Calculated properties

1. AbA CaC AbA BcB AbA BcB-stacked 6-layer MoS2, sites lettered from the bottom, anions in capitals: rev-vdW-DF2 with spin-orbit coupling (remark: not checked against measurements) layer-projected weight of the valence band maximum (VBM) on layer 6 from the bottom 5 %, E_CBM(0.56 Γ→K) − E_vac (top side) -4.677 eV, proportion of the conduction-band-edge state localised in layer 1 from the bottom 12 %, proportion of the conduction-band-edge state localised in layer 2 from the bottom 37 %, proportion of the conduction-band-edge state localised in layer 3 from the bottom 28 %, proportion of the conduction-band-edge state localised in layer 4 from the bottom 13 %
2. O3 adsorbate on fluorinated anatase TiO2(001), σ(terminal F) = 4.7 nm⁻², coverage 0.78 per nm², intact: RPBE-D3//r2SCAN+rVV10 (remark: not checked against measurements; the real surface's reconstruction is left out) electronic adsorption energy ΔE_ads, exothermic negative -0.11 eV
3. sphalerite (zinc monosulfide), H(i) center, net spin 0 μB at charge +1 and 1 μB at charge 0: DFT (r2SCAN) (remark: a lower electronic state was found; one charge is never the lowest (negative U); one vibration describes it poorly; from an extrapolated curve; such values missed their lab check) Huang–Rhys factor on the q = 0 potential energy surface, starting from the q = +1 structure 59
4. α-cristobalite SiO2(101) with 4.9 single silanols per nm², gain peak (mostly the antisymmetric N-C stretch of CH2 bonded to C and N; the higher in wavenumber of 2 such) in the infrared difference spectrum (after less before, reacting groups only, field normal to the surface, 20 cm-1 line width) of the step O-H* + Hf(NEt2)4 → O-Hf(NEt2)3* + HNEt2, 1.6 nm² cell: r2SCAN+rVV10 (remark: such values missed their lab check in r2SCAN+rVV10; the product may have lower forms) harm. freq. 1171 cm-1
5. a-In–Ga–Zn–O with cation ratio In:Ga:Zn = 2:1:1, In atom (bonded to 7 O; to 6 O without the defect; 2.98 Å from the defect) at an O vacancy with one H 2.1 Å away (charge -1; as H on metal; the missing O was bonded to 2 Ga and 1 Zn; the metals nearest to the vacant site are Ga at 1.6 Å, Zn at 1.9 Å, Ga at 1.9 Å, Ga at 2.7 Å and Zn at 3.4 Å): LAK on r2SCAN geometries (remark: such values missed their lab check, which had only other elements; a learned potential made the glass; it may ionize in a larger cell; metals trap two of the electrons, and in HSE06 such forms are almost never as stable as charge +1) ¹¹⁵In quadrupolar coupling constant C_Q -189 MHz
6. Cl-capped Ge(111) (Cl:Ge = 1:1 in the top layer) carrying 2.4 adsorbed O per nm², removal of one surface atom as GeO(g), 1.25 nm² cell: HSE06//r2SCAN+rVV10 (remark: not checked against measurements; a rebuilt layer, which a real surface needn't reach; an upper bound) removal energy of the most easily removed site found, with surface species providing any ligands 2.16 eV
7. α-aluminum(III) oxide (R-3c, #167), N(O)–Ga(Al) complex, charge +2, spin 1/2, about C1 symmetry, nucleus: N with 1 O at 1.44 Å and 3 Al at 1.96 to 2.10 Å, part of the defect and with the most spin: r2SCAN on HSE06 geometries (remark: in a test radical the isotropic part was over 25% off the all-electron value) a_iso(¹⁴N) 54.6 MHz, axial part b of the ¹⁴N hyperfine interaction (A∥ = a_iso + 2b) 39.3 MHz
8. cubic diamond (carbon), Va(C)–Si(C) complex, charge 0, spin 1, about D3d symmetry, nucleus: C with 4 C at 1.53 to 1.55 Å, 2.46 Å from the atom with the most spin, mean of 12 alike: DD-PBE0 on HSE06 geometries carbon-13 contact hyperfine coupling 3.80 MHz, anisotropic ¹³C HFC A_aniso (A∥ = A_iso + 2A_aniso) 1.38 MHz, spin-up minus spin-down electron count in the atom's Voronoi cell 0.018 electrons
9. Ru(0001)-p(2×2)-O (θ = 1/4, hcp sites), surface Ru atom (bonded to H and 9 Ru; 1.2 Å below the adsorbate-free surface's top heavy atom; one of 2 alike) beside intact adsorbed Hf(MeCp)2Me(OMe), coverage 0.57 per nm²: r2SCAN on r2SCAN+rVV10 geometries (remark: at best metastable, as a reacted form is lower) net Bader charge of the ruthenium atom in the ground state 0.01 e, Q_Bader of Ru (final state, incl. core-hole charge) -0.27 e
10. excess oxygen atom in a-TaB2, in one cell, at the most stable site, with nearby atoms B 1.48, Ta 2.08, Ta 2.14, Ta 2.19 Å away, without zero-point energy: DFT (r2SCAN) (remark: not checked against measurements; a learned potential made the glass) lowest site solution energy per atom referenced to gaseous O2 in its triplet state -2.70 eV
11. ditantalum carbide (P-3m1, #164), F(i) center, under 1 bar each of HF and H2, if no compound forms: r2SCAN+rVV10 on rescaled r2SCAN geometries (remark: not checked against measurements) log10 of the fluorine solubility (atoms per host atom) at 100 °C -28.7, log10 of the fluorine solubility (atoms per host atom) at 400 °C -18.3, log10 of the fluorine solubility (atoms per host atom) at 800 °C -13.4
12. 3C-SiC (F-43m), B on C's site next to B on C's site, 3C polytype, charge -1, spin 1/2, about C2v symmetry: PBEsol on HSE06 geometries sum of B atomic spin populations 0.42 electrons, sum of C atomic spin populations 0.31 electrons, sum of Si atomic spin populations 0.28 electrons
13. In-Zn-O in the amorphous phase (In:Zn at. ratio 1:2), O atom (bonded to 1 In and 3 Zn; 2.71 Å from the defect) at interstitial H (charge +1; as a hydroxyl; nearest metals Zn at 2.5 Å, In at 2.6 Å, Zn at 2.6 Å, Zn at 2.6 Å and In at 3.0 Å): LAK on r2SCAN geometries (remark: such values missed their lab check; a learned potential made the glass; includes a lasting rearrangement of the glass) NQCC C_Q for ¹⁷O 2.98 MHz
14. the reaction Mo(NH2)(CO)4* → Mo(CO)4* + NH2* on Mo/N-terminated β-Mo2N(001): harmonic transition-state theory on rev-vdW-DF2 (remark: this method missed its lab check on barriers; a bond is so stretched that an adsorbate may be little more than its pieces; a ligand is bound by another atom than usual) log10 of the site-normalized backward rate constant in s⁻¹ at unit coverages, 300 °C 9.6
15. aluminium nitride, Va(Al)–S(N) complex, net spin 2 μB at charge 0 and 1 μB at charge -1, in a metastable form at charge -1: HSE06 + one-dimensional multiphonon theory (remark: the carrier changes its orbital on the way; from an extrapolated curve; other routes probably dominate; such values missed their lab check badly, and real capture can be far faster) hole-capture cross section of the -1 charge state at room temperature, direct multiphonon process 8.4e-19 cm², hole-capture cross section of the -1 charge state at 150 K, direct multiphonon process 8.7e-19 cm², hole-capture cross section of the -1 charge state at 450 K, direct multiphonon process 1.5e-18 cm², hole trapping coefficient at room temperature via direct multiphonon emission, trap charge state -1 prior to capture 7.8e-12 cm³/s, local Arrhenius activation energy of the cross-section for capturing a hole at charge -1, near 300 K 0.02 eV
16. the aqueous cleavage of the Si-C bond of Si(OH)3-CH3 (a cluster model of a low-k organosilicate) by acid hydrolysis with H3O⁺, 4 further explicit waters, etchant at 1 mol/L, dissociative path: DLPNO-CCSD(T)/CBS//B3LYP-D4 plus ωB97M-V/SMD solvation (remark: this method missed its lab check; the change with temperature is unreliable; a structure keeps a stray imaginary mode; probably too high, as the hydronium must stay beside the bond) lg(k/s⁻¹) per bond from Eyring theory at 80 °C and c(etchant) = 1 mol/L -14.5, lg(k/s⁻¹) per bond from Eyring theory at 160 °C and c(etchant) = 1 mol/L -11.1